First-principles data

We ran r2SCAN on the Co(111) surface [Fm-3m] (slab: large) and found that its E_ads(O) from r2SCAN is -0.302 eV.
When a neutral Zn vacancy in ZnBeO2 [I-42d] is calculated with r2SCAN+rVV10, the net magnetic moment of the vacancy supercell relative to the pristine supercell is 2 Bohr magnetons.
When the SnIn₂Te(001) surface [P4/nmm] is calculated with r2SCAN, the E_surf is 0.16 J m⁻².
When the Ru₂ThB₂(110) surface [Fddd] is calculated with PBEsol, the work function Φ is 4.51 eV.